With r2SCAN+rVV10, we obtain for t-phase HfO2 (space group P42/nmc) (in-plane cell vectors of the polar phase's (101) plane scaled by 0% biaxial strain, own orientation of lowest energy) a density of 10.630 g/cm³ and an effective polar phonon frequency of 153 cm-1.

Calculations on monoclinic HfO2, space group P21/c, doped with beryllium (3.12% of cation sites) and containing 1.56% compensating oxygen vacancies (no applied stress, one SQS realization with cell contents Hf31BeO63) with r2SCAN+rVV10 yield a density of 9.935 g/cm³ and an effective polar phonon frequency of 348 cm-1.

With r2SCAN+rVV10, we obtain for yttrium-doped tetragonal Hf0.5Zr0.5O2 (space group P42/nmc) with Y on 6.25% of its cation sites and compensating vacancies on 1.56% of its O sites (lattice-matched to the polar phase's (111) plane under -2% biaxial strain, own minimum-energy orientation, cation disorder from a single Hf15Zr15Y2O63 SQS) (remark: the tetragonal cell is distorted, and is tetragonal only on average) a density of 8.111 g/cm³ and an effective polar phonon frequency of 242 cm-1.

With r2SCAN+rVV10, we obtain for t-phase HfO2 (space group P42/nmc) with 9.38 cation% Sc and 9.38 cation% P (no applied stress, one SQS realization with cell contents Hf26Sc3P3O64) (remark: the tetragonal cell is distorted, and is tetragonal only on average) a density of 9.290 g/cm³.

Calculations on randomly placed interstitial O atoms in zirconium trialuminide [I4/mmm] (Strukturbericht D023, 2.9 defects/100 lattice sites) with DFT-PBEsol yield a density of 4.16 g/cm³ and a volume change from the perfect crystal with as many sites (uncertain by 0.5 points or more) of 1.6 %.

Calculations on solid In(C7H13N2)(Me)2 (C7H13N2 has SMILES CN=C(C)C=C(C)[N-]C) (molecular crystal, space group P21212, hypothetical packing copied from the Al analogue) with rev-vdW-DF2 (remark: the real compound may be bridged, and far less volatile) yield a density of 1.567 g/cm³, a shortest lattice constant of 7.563 Å, a middle lattice constant of 8.111 Å and a longest lattice constant of 9.330 Å.

Calculations on monoclinic HfO2, space group P21/c, doped with calcium (3.12% of cation sites) and containing 1.56% compensating oxygen vacancies (lattice-matched to the polar phase's (001) plane under -1% biaxial strain, own minimum-energy orientation, cation disorder from a single Hf31CaO63 SQS) with r2SCAN+rVV10 yield a density of 10.109 g/cm³ and an effective polar phonon frequency of 354 cm-1.

Calculations on polar orthorhombic (Pca21) Hf0.5Zr0.5O2 with Ba on 6.25% of the cation sites and Ta on 12.5% of the cation sites (stress-free, one quasi-random Hf13Zr13Ta4Ba2O64 cell) with r2SCAN+rVV10 yield a density of 8.403 g/cm³ and an effective polar phonon frequency of 289 cm-1.

With r2SCAN+rVV10, we obtain for (Mg, Ti)-codoped w-AlN with Mg on 16.7% and Ti on 16.7% of cation sites ((0001) film, equibiaxial strain -2%, one SQS realization, cell contents Al32Mg8Ti8N48) a density of 3.402 g/cm³, an effective polar phonon frequency (perpendicular to c) of 650 cm-1 and an effective polar phonon frequency (along c) of 583 cm-1.

With r2SCAN+rVV10, we obtain for monoclinic Hf0.5Zr0.5O2, space group P21/c, doped with barium (3.12% of cation sites) and containing 1.56% compensating oxygen vacancies (lattice-matched to the polar phase's (001) plane under +2% biaxial strain, own minimum-energy orientation, cation disorder from a single Zr16Hf15BaO63 SQS) a density of 7.807 g/cm³ and an effective polar phonon frequency of 340 cm-1.

Calculations on (Mg, Ti)-codoped w-AlN with Mg on 8.33% and Ti on 8.33% of cation sites (no applied stress, one SQS realization with cell contents Al40Mg4Ti4N48) with r2SCAN+rVV10 yield a density of 3.306 g/cm³, an effective polar phonon frequency (perpendicular to c) of 650 cm-1 and an effective polar phonon frequency (along c) of 567 cm-1.

With r2SCAN+rVV10, we obtain for Si-doped m-ZrO2 (P21/c), 6.25 cat% Si (lattice-matched to the polar phase's (001) plane under -2% biaxial strain, own minimum-energy orientation, cation disorder from a single Zr30Si2O64 SQS) (remark: the monoclinic phase is strongly distorted) a density of 5.750 g/cm³ and an effective polar phonon frequency of 358 cm-1.

Calculations on Dy-substituted polar orthorhombic ZrO2 with Dy on 6.25% of cation sites and 1.56% of the O sites vacant to compensate it (no applied stress, one SQS realization with cell contents Zr30Dy2O63) with r2SCAN+rVV10 yield a density of 6.160 g/cm³ and an effective polar phonon frequency of 297 cm-1.

Calculations on solid Ru(C5Me5)(C11H11) (C11H11 has SMILES Cc1ccc(C)[c-]2cccc12) (P21/c molecular crystal with 4 formula units in the primitive unit cell) with rev-vdW-DF2 yield a density of 1.493 g/cm³ and a lattice constant along the unique axis of 13.934 Å.

With DFT-PBEsol, we obtain for randomly placed C atoms on Si sites in CoSi2 [Fm-3m] (2.9 per 100 lattice sites, or 4% of the Si sites) (remark: many defects may have changed form on relaxing) a density of 5.12 g/cm³ and a volume change from the perfect crystal with as many sites (uncertain by 0.5 points or more) of -1.7 %.

With DFT-PBEsol, we obtain for randomly placed interstitial H atoms in ruthenium aluminide [Pm-3m] (concentration of 6.1 per 100 host sites) a density of 7.95 g/cm³ and a volume change from the perfect crystal with as many sites (uncertain by 0.5 points or more) of 1.5 %.

With r2SCAN+rVV10, we obtain for tetragonal (P42/nmc) HfO2 with Zn on 9.38% of the cation sites and compensating vacancies on 4.69% of the O sites (stress-free, one quasi-random Hf29Zn3O61 cell) (remark: the tetragonal cell is distorted, and is tetragonal only on average) a density of 10.067 g/cm³ and an effective polar phonon frequency of 277 cm-1.

Calculations on randomly placed Hf atoms on Al sites in AlHf [Cmcm] (defect-to-lattice-site ratio 6.2:100, corresponding to 12% of the aluminum positions) with DFT-PBEsol yield a density of 9.83 g/cm³ and a volume change from the perfect crystal with as many sites (uncertain by 0.5 points or more) of 2.6 %.

Calculations on P42/nmc Hf0.5Zr0.5O2 containing 1.56% uncompensated V_O per O site (lattice-matched to the polar phase's (001) plane under -2% biaxial strain, own minimum-energy orientation, cation disorder from a single Hf16Zr16O63 SQS) with r2SCAN+rVV10 yield a density of 8.362 g/cm³ and an effective polar phonon frequency of 182 cm-1.

With rev-vdW-DF2, we obtain for solid Ga2(C2H6NO)2(Me)4 (C2H6NO has SMILES CN(C)[O-]) (molecular crystal, space group P21/c, 2 formula units per primitive cell) a density of 1.558 g/cm³, a lattice constant along the unique axis of 8.605 Å and a lowest optical phonon wavenumber at Γ of 31 cm-1.

Calculations on (Li, B)-codoped w-ZnO with Li on 16.7% and B on 16.7% of cation sites (no applied stress, one SQS realization with cell contents Zn32Li8B8O48) with r2SCAN+rVV10 yield a density of 4.891 g/cm³, an effective polar phonon frequency (perpendicular to c) of 408 cm-1 and an effective polar phonon frequency (along c) of 407 cm-1.

Calculations on Sc-substituted polar orthorhombic Hf0.5Zr0.5O2 with Sc on 6.25% of cation sites and 1.56% of the O sites vacant to compensate it ((111) film, equibiaxial strain -2%, one SQS realization, cell contents Hf15Zr15Sc2O63) with r2SCAN+rVV10 yield a density of 8.149 g/cm³ and an effective polar phonon frequency of 322 cm-1.

Calculations on w-AlN with 2.08% of the anion sites occupied by C and 2.08% by O (no external stress, supercell composition Al48CN46O) with r2SCAN+rVV10 yield a density of 3.268 g/cm³, an effective polar phonon frequency (perpendicular to c) of 680 cm-1 and an effective polar phonon frequency (along c) of 594 cm-1.

Calculations on Sn-doped m-ZrO2 (P21/c), 25 cat% Sn (no applied stress, one SQS realization with cell contents Zr24Sn8O64) with r2SCAN+rVV10 yield a density of 6.125 g/cm³ and an effective polar phonon frequency of 328 cm-1.

With DFT-PBEsol, we obtain for randomly placed Al atoms on Re sites in AlRe2 [I4/mmm] (defect-to-lattice-site ratio 6.2:100, corresponding to 9% of the rhenium positions) a density of 14.4 g/cm³ and a volume change from the perfect crystal with as many sites (uncertain by 0.5 points or more) of 0.5 %.

Calculations on (Be, Ti)-codoped w-AlN with Be on 16.7% and Ti on 16.7% of cation sites (no applied stress, one SQS realization with cell contents Al32Be8Ti8N48) with r2SCAN+rVV10 yield a density of 3.373 g/cm³, an effective polar phonon frequency (perpendicular to c) of 615 cm-1 and an effective polar phonon frequency (along c) of 512 cm-1.

Calculations on (Zn, Hf)-codoped w-AlN with Zn on 12.5% and Hf on 12.5% of cation sites (no applied stress, one SQS realization with cell contents Al36Zn6Hf6N48) with r2SCAN+rVV10 yield a density of 4.855 g/cm³, an effective polar phonon frequency (perpendicular to c) of 612 cm-1 and an effective polar phonon frequency (along c) of 479 cm-1.

Calculations on (Ca, Zr)-codoped w-GaN with Ca on 8.33% and Zr on 8.33% of cation sites ((0001) film, equibiaxial strain +2%, one SQS realization, cell contents Ga40Ca4Zr4N48) with r2SCAN+rVV10 yield a density of 5.574 g/cm³, an effective polar phonon frequency (perpendicular to c) of 496 cm-1 and an effective polar phonon frequency (along c) of 451 cm-1.

Calculations on erbium-doped wurtzite GaN (4.17% of cation sites) (no applied stress, one SQS realization with cell contents Ga46Er2N48) with r2SCAN+rVV10 yield a density of 6.324 g/cm³, an effective polar phonon frequency (perpendicular to c) of 548 cm-1 and an effective polar phonon frequency (along c) of 521 cm-1.

With r2SCAN+rVV10, we obtain for monoclinic (P21/c) Hf0.5Zr0.5O2 with Ga on 12.5% of the cation sites and compensating vacancies on 3.12% of the O sites (clamped to the polar phase's (111) plane at +2% biaxial strain, in its own lowest orientation, one quasi-random Hf14Zr14Ga4O62 cell) a density of 7.859 g/cm³ and an effective polar phonon frequency of 331 cm-1.

With r2SCAN+rVV10, we obtain for tetragonal (P42/nmc) HfO2 with Si on 12.5% of the cation sites, with the dopants filling adjacent cation planes in turn, normal to the polar phase's a axis (stress-free, Hf28Si4O64 cell) (remark: the tetragonal cell is distorted, and is tetragonal only on average) a density of 9.725 g/cm³ and an effective polar phonon frequency of 272 cm-1.

With DFT-PBEsol, we obtain for randomly placed interstitial N atoms in aluminum [Fm-3m] (concentration of 5.8 per 100 host sites) a density of 2.75 g/cm³ and a volume change from the perfect crystal with as many sites (uncertain by 0.5 points or more) of 3.3 %.